Simulation summary

compound & symmetry & system & theory & remark & result \\
\hline
Co$_9$Si$_4$B$_2$ & I$\bar{4}$2m & Kr interstitial defect (Kr$_{\mathrm{i}}$) & DFT-r2SCAN & with the framework broken & E$_{bind}$ (single Kr interstitial) -11.66 eV \\
cubic perovskite SrTaO$_3$ & Pm$\bar{3}$m & Kr interstitial defect (Kr$_{\mathrm{i}}$) & DFT-r2SCAN & - & E$_{bind}$ (single Kr interstitial) -7.57 eV; relaxation volume of one Kr interstitial 16.7 Å^3; ΔM$_{tot}$ of the cell on adding one Kr atom 0.00 Bohr magnetons \\